Computed values

gaseous P(SH), name: (sulfanyl)phosphorus by binary-encounter-Bethe (BEB) theory on G0W0 levels//ωB97X-D3(BJ) (remark: not checked against measurements; a ground state's spin is unsure) -> peak position of the electron-impact ionization cross section 57 eV
gaseous Mg(OiPr)2, name: diisopropoxomagnesium by binary-encounter-Bethe (BEB) theory on Hartree-Fock orbitals with an ωB97M-V threshold (remark: not checked against measurements) -> peak position of the electron-impact ionization cross section 78 eV
gaseous CF2ICF2I, name: tetrafluoro-1,2-diiodoethane by binary-encounter-Bethe (BEB) theory on G0W0 levels//ωB97X-D3(BJ) (remark: not checked against measurements) -> peak position of the electron-impact ionization cross section 78 eV
gaseous AlF3(OMe2), name: (dimethyl ether)trifluoroaluminium by binary-encounter-Bethe (BEB) theory on G0W0 levels//ωB97X-D3(BJ) (remark: not checked against measurements) -> peak position of the electron-impact ionization cross section 97 eV
gaseous PhCF3, name: trifluoromethylbenzene by binary-encounter-Bethe (BEB) theory on G0W0 levels//ωB97X-D3(BJ) (remark: not checked against measurements) -> peak position of the electron-impact ionization cross section 87 eV
gaseous MgCp(SiH3), name: (cyclopentadienyl)(silyl)magnesium by binary-encounter-Bethe (BEB) theory on G0W0 levels//ωB97X-D3(BJ) (remark: not checked against measurements) -> peak position of the electron-impact ionization cross section 62 eV
gaseous Te(OH)(OMe), name: hydroxo(methoxo)tellurium by binary-encounter-Bethe (BEB) theory on G0W0 levels//ωB97X-D3(BJ) (remark: not checked against measurements) -> peak position of the electron-impact ionization cross section 73 eV
gaseous BCl(NH3), name: amminechloroboron by binary-encounter-Bethe (BEB) theory on G0W0 levels//ωB97X-D3(BJ) (remark: not checked against measurements) -> peak position of the electron-impact ionization cross section 64 eV
gaseous SnF2(NH2), name: amidodifluorotin by binary-encounter-Bethe (BEB) theory on G0W0 levels//ωB97X-D3(BJ) (remark: not checked against measurements) -> peak position of the electron-impact ionization cross section 88 eV
gaseous Si(NMe2)(OMe)3, name: (dimethylamino)trimethoxysilane by binary-encounter-Bethe (BEB) theory on G0W0 levels//ωB97X-D3(BJ) (remark: not checked against measurements) -> peak position of the electron-impact ionization cross section 80 eV
gaseous Sr(allyl), name: (allyl)strontium by binary-encounter-Bethe (BEB) theory on G0W0 levels//ωB97X-D3(BJ) (remark: not checked against measurements) -> peak position of the electron-impact ionization cross section 51 eV
gaseous Bi(OMe), name: methoxobismuth by binary-encounter-Bethe (BEB) theory on G0W0 levels//ωB97X-D3(BJ) (remark: not checked against measurements) -> peak position of the electron-impact ionization cross section 64 eV
gaseous AsCl2(NHMe), name: dichloro(methylamino)arsine by binary-encounter-Bethe (BEB) theory on G0W0 levels//ωB97X-D3(BJ) (remark: not checked against measurements) -> peak position of the electron-impact ionization cross section 68 eV
gaseous Si(OMe)3(OiPr), name: isopropoxytrimethoxysilane by binary-encounter-Bethe (BEB) theory on G0W0 levels//ωB97X-D3(BJ) (remark: not checked against measurements) -> peak position of the electron-impact ionization cross section 81 eV
gaseous BF(OH), name: fluoro(hydroxo)boron by binary-encounter-Bethe (BEB) theory on G0W0 levels//ωB97X-D3(BJ) (remark: not checked against measurements) -> peak position of the electron-impact ionization cross section 97 eV
gaseous Si(SiH3)2, name: bis(silyl)silicon by binary-encounter-Bethe (BEB) theory on G0W0 levels//ωB97X-D3(BJ) (remark: not checked against measurements) -> peak position of the electron-impact ionization cross section 54 eV